Compound & Symmetry & Functional & Density of states within about 0.4 eV of the Fermi energy [states/eV per atom] \\
\hline
Ti$_{4}$VGe$_{3}$ & I4/mcm & MVS & 0.792 \\